Computed values

Q: What does PET-MAD-S 1.6 (machine-learned potential) give for AlAs (+1% uniaxial strain along [001], other dimensions held)?
A: The strain-induced change in total energy is 0.778 meV atom⁻¹ and the uniaxial stress (tension positive) is 1.059 GPa.

Q: What does PBEsol give for Nb (Im-3m) (+1.5% biaxial strain in the (001) plane) (remark: doubtful)?
A: The strain-induced change in total energy is 5.891 meV atom⁻¹.

Q: What does PBEsol give for alpha-quartz SiO2 (P3121) (+2.4% biaxial strain in the (0001) plane)?
A: The strain-induced change in total energy is 2.517 meV atom⁻¹ and the avg. in-plane stress (+ = tension) is 1.654 GPa.

Q: What does r2SCAN+D3(BJ) give for CdTe (+0.8% uniaxial strain along [110])?
A: The strain-induced change in total energy is 0.257 meV atom⁻¹ and the uniaxial stress (tension positive) is 0.312 GPa.

Task: estimate the PBE result for rock-salt LiCl (+1.2% biaxial strain in the (001) plane).
Answer: strain-induced change in total energy 0.491 meV atom⁻¹ and avg. in-plane stress (+ = tension) 0.646 GPa

Task: estimate the r²SCAN result for zinc-blende BP (F-43m, no. 216) (-1.5% biaxial strain in the (001) plane).
Answer: strain-induced change in total energy 7.003 meV atom⁻¹ and avg. in-plane stress (+ = tension) -6.456 GPa

Q: What does MACE-MPA-0 (machine-learned potential) give for TiSiC2 (P3m1) (+2% uniaxial strain along [1-100], other dimensions held)?
A: The strain-induced change in total energy is 4.096 meV atom⁻¹ and the uniaxial stress (tension positive) is 5.583 GPa.

Task: estimate the MACE-MPA-0 (machine-learned potential) result for rhombohedral NaNCO (R3m, no. 160) (+0.75% biaxial strain in the (0001) plane).
Answer: strain-induced change in total energy 0.209 meV atom⁻¹ and avg. in-plane stress (+ = tension) 0.290 GPa

Task: estimate the PET-OMat-S (machine-learned potential) result for H-phase Ti2CS (-1% biaxial strain in the (0001) plane).
Answer: strain-induced change in total energy 2.769 meV atom⁻¹ and avg. in-plane stress (+ = tension) -3.550 GPa

Task: estimate the PET-OMat-S (machine-learned potential) result for Ga3NP2 (I-4m2) (+1.5% biaxial strain in the (001) plane, other dimensions held).
Answer: strain-induced change in total energy 5.218 meV atom⁻¹ and avg. in-plane stress (+ = tension) 3.083 GPa

Q: What does GFN1-xTB (tight binding) give for 2H-SiC (P63mc) (+0.5% biaxial strain in the (10-10) plane)?
A: The strain-induced change in total energy is 0.801 meV atom⁻¹ and the avg. in-plane stress (+ = tension) is 2.265 GPa.

Task: estimate the PET-OMAD-S (machine-learned potential) result for L12 YPt3 (Pm-3m, no. 221) (-1% biaxial strain in the (001) plane).
Answer: strain-induced change in total energy 2.624 meV atom⁻¹ and avg. in-plane stress (+ = tension) -2.611 GPa

Q: What does PBEsol give for wurtzite ZnTe (P63mc) (-2.4% biaxial strain in the (0001) plane)?
A: The strain-induced change in total energy is 11.60 meV atom⁻¹ and the avg. in-plane stress (+ = tension) is -2.767 GPa.

Q: What does PBE+D3 give for 2H-SnS2 (P-3m1) (-0.8% biaxial strain in the (0001) plane)?
A: The strain-induced change in total energy is 1.325 meV atom⁻¹ and the avg. in-plane stress (+ = tension) is -1.141 GPa.

Q: What does PBE+D3(BJ) give for Cu2O (Pn-3m) (+1% uniaxial strain along [001])?
A: The strain-induced change in total energy is 0.075 meV atom⁻¹ and the uniaxial stress (tension positive) is 0.183 GPa.

Task: estimate the PBEsol result for rhombohedral AlBP2 (R3m, no. 160) (+1% uniaxial strain along [11-20]).
Answer: strain-induced change in total energy 0.792 meV atom⁻¹ and uniaxial stress (tension positive) 1.707 GPa

Q: What does PBEsol give for calcite CaCO3 (R-3c, no. 167) (+1.6% biaxial strain in the (0001) plane, other dimensions held)?
A: The strain-induced change in total energy is 3.516 meV atom⁻¹ and the avg. in-plane stress (+ = tension) is 3.274 GPa.

Task: estimate the rigid-ion Morse (force field) result for wurtzite ZnO (P63mc) (-2.4% biaxial strain in the (0001) plane, other dimensions held).
Answer: strain-induced change in total energy 15.82 meV atom⁻¹ and avg. in-plane stress (+ = tension) -9.629 GPa

Task: estimate the rigid-ion Morse (force field) result for MgZnO2 (R3m) (+2.25% uniaxial strain along [11-20], other dimensions held).
Answer: strain-induced change in total energy 3.704 meV atom⁻¹ and uniaxial stress (tension positive) 4.366 GPa

Q: What does PET-MAD-S 1.6+D3(BJ) (machine-learned potential) give for magnesite (MgCO3) (R-3c, no. 167) (+0.5% biaxial strain in the (0001) plane)?
A: The strain-induced change in total energy is 0.414 meV atom⁻¹ and the avg. in-plane stress (+ = tension) is 1.450 GPa.

Task: estimate the Stillinger-Weber (force field) result for zinc-blende CdS (F-43m) (+1.2% uniaxial strain along [111]).
Answer: strain-induced change in total energy 1.233 meV atom⁻¹ and uniaxial stress (tension positive) 1.325 GPa

Task: estimate the LDA result for MgZn2O3 (I4/mmm) (-2.25% uniaxial strain along [001], other dimensions held).
Answer: strain-induced change in total energy 5.117 meV atom⁻¹ and uniaxial stress (tension positive) -7.770 GPa

Task: estimate the PET-MAD-S 1.6 (machine-learned potential) result for zinc-blende ZnSe (F-43m) (+1.5% biaxial strain in the (001) plane).
Answer: strain-induced change in total energy 2.644 meV atom⁻¹ and avg. in-plane stress (+ = tension) 1.191 GPa

Task: estimate the Stillinger-Weber (force field) result for tetragonal Zn2SSe (P-4m2, no. 115) (-3% biaxial strain in the (001) plane).
Answer: strain-induced change in total energy 13.33 meV atom⁻¹ and avg. in-plane stress (+ = tension) -3.565 GPa

Task: estimate the r2SCAN+D3(BJ) result for monoclinic B2NP (Cm, no. 8) (+1.5% uniaxial strain along [010]).
Answer: strain-induced change in total energy 3.579 meV atom⁻¹ and uniaxial stress (tension positive) 8.340 GPa

Q: What does PET-MAD-S 1.6 (machine-learned potential) give for ScAlN2 (R3m) (+1.6% uniaxial strain along [1-100], other dimensions held)?
A: The strain-induced change in total energy is 2.865 meV atom⁻¹ and the uniaxial stress (tension positive) is 4.493 GPa.

Q: What does GFN1-xTB (tight binding) give for wurtzite GeC (P63mc) (+2% biaxial strain in the (0001) plane, other dimensions held)?
A: The strain-induced change in total energy is 12.04 meV atom⁻¹ and the avg. in-plane stress (+ = tension) is 7.428 GPa.

Task: estimate the PBEsol result for ScInN2 (P4/mmm) (-3% biaxial strain in the (001) plane, other dimensions held).
Answer: strain-induced change in total energy 35.91 meV atom⁻¹ and avg. in-plane stress (+ = tension) -17.21 GPa

Q: What does LDA give for layered LiNbO2 (+1.5% biaxial strain in the (0001) plane, other dimensions held)?
A: The strain-induced change in total energy is 7.210 meV atom⁻¹ and the avg. in-plane stress (+ = tension) is 8.464 GPa.

Q: What does PET-OMat-S (machine-learned potential) give for cubic BAs (F-43m) (+1.6% biaxial strain in the (111) plane, other dimensions held)?
A: The strain-induced change in total energy is 7.307 meV atom⁻¹ and the avg. in-plane stress (+ = tension) is 5.077 GPa.

Task: estimate the PBE result for fcc Ca (Fm-3m) (+2% biaxial strain in the (111) plane).
Answer: strain-induced change in total energy 4.444 meV atom⁻¹ and avg. in-plane stress (+ = tension) 0.933 GPa

Task: estimate the PET-OMat-S (machine-learned potential) result for CsCl-type MgLa (+2% uniaxial strain along [001]).
Answer: strain-induced change in total energy 0.471 meV atom⁻¹ and uniaxial stress (tension positive) 0.263 GPa